Calculations on one impact of a neutral 25 eV Ar atom on Cl-terminated Si(100)-(2×1) with 6.8 Cl per nm² replaced by F (at normal incidence onto a 0 K slab, aimed 0.1 Å from the highest Si, flight line 0.59 Å from F (1.5 Å above the top) and 0.10 Å from Si (at the top), depth below the top host atom, heights above it negative) with r²SCAN molecular dynamics (remark: one trajectory, not a mean) yield a kinetic energy of the slab (at 1.2 fs) of 0.00 eV, a kinetic energy of the slab (at 7.1 fs) of 0.00 eV, a kinetic energy of the slab (at 13 fs) of 0.06 eV, a kinetic energy of the slab (at 20.4 fs) of 4.04 eV, a kinetic energy of the slab (at 30.5 fs) of 16.28 eV and a kinetic energy of the slab (at 43.4 fs) of 15.54 eV.

Calculations on one impact of a neutral 15 eV Ar atom on amorphous SiO2 covered with Si-CH3 at 4.1 per 100 Å² (normally incident, straight-line path 0.98 Å from one H at a height of 1.2 Å above the top and 1.54 Å from a second H at a height of 1.4 Å above the top, T_s = 0 K, depth positive into the host from its highest atom, negative above) with r²SCAN molecular dynamics (remark: the total energy wasn't well conserved; one trajectory, not a mean; a learned potential made the glass) yield a kinetic energy of the slab (at 49.3 fs) of 5.81 eV, a kinetic energy of the slab (at 70.7 fs) of 5.56 eV, a kinetic energy of the slab (at 167.8 fs) of 6.16 eV, a kinetic energy of the slab (at 251.4 fs) of 4.86 eV, a kinetic energy of the slab (at 341.1 fs) of 5.00 eV and a kinetic energy of the slab (at 503.1 fs) of 4.02 eV.

Calculations on one impact of a neutral 25 eV Cl atom on reconstructed bare β-Si3N4(0001) (incidence along the surface normal, impact parameter 1.78 Å with respect to N at 0.8 Å depth and 0.46 Å with respect to Si at 1.9 Å depth, surface temperature 0 K, depth counted downward from the top host atom) with r²SCAN molecular dynamics (remark: one trajectory, not a mean) yield a kinetic energy of the slab (at 40.2 fs) of 10.46 eV, a kinetic energy of the slab (at 57.7 fs) of 5.96 eV, a kinetic energy of the slab (at 140.1 fs) of 6.60 eV, a kinetic energy of the slab (at 293.2 fs) of 3.43 eV, a kinetic energy of the slab (at 461.6 fs) of 1.63 eV and a kinetic energy of the slab (at 632.8 fs) of 1.04 eV.

Calculations on one impact of a neutral 35 eV Ar atom on bare MgO(100) slab (incident along the normal, aimed at a point 0.1 Å from the middle of the widest gap between the top atoms, on a line that passes 1.40 Å from O at the top and 1.45 Å from Mg at the top, slab at 0 K, depths below the host's highest atom, negative above it) with r²SCAN molecular dynamics (remark: the total energy wasn't well conserved; one trajectory, not a mean) yield a kinetic energy of the slab (at 1 fs) of 0.00 eV, a kinetic energy of the slab (at 6 fs) of 0.00 eV, a kinetic energy of the slab (at 11 fs) of 0.00 eV, a kinetic energy of the slab (at 16 fs) of 0.03 eV, a kinetic energy of the slab (at 21.4 fs) of 0.78 eV and a kinetic energy of the slab (at 25.1 fs) of 3.86 eV.